Computed values

CHGNet 0.3.0 (machine-learned potential) run on SnAlFe14 in Cmmm, #65, (010) plane strained biaxially by -1% finished: elastic strain energy = 1.765 meV atom⁻¹, mean in-plane normal stress in the tension-positive convention = -2.403 GPa
PET-OMat-S (machine-learned potential) run on Mo2NiSi2 in C2/m, #12, -1% [001] uniaxial strain finished: elastic strain energy = -0.148 meV atom⁻¹, axial stress under uniaxial loading (tensile positive) = -0.246 GPa
r2SCAN meta-GGA run on Na5RbAs2 in Immm, #71, (010) plane strained biaxially by -0.5% finished: elastic strain energy = 0.233 meV atom⁻¹, mean in-plane normal stress in the tension-positive convention = -0.195 GPa
PET-OMat-S (machine-learned potential) run on γ′-trinickel aluminide, (001) in-plane biaxial strain of +2%, no out-of-plane cell relaxation finished: elastic strain energy = 10.37 meV atom⁻¹, mean in-plane normal stress in the tension-positive convention = 7.120 GPa